matlockite-type strontium fluoride chloride, Vac_Cl center by r2SCAN with HSE06 band edges => transition level above valence band (+1/0) 5.53 eV, transition level below conduction band (+1/0) 1.84 eV, transition level above valence band (0/-1) 6.60 eV, transition level below conduction band (0/-1) 0.76 eV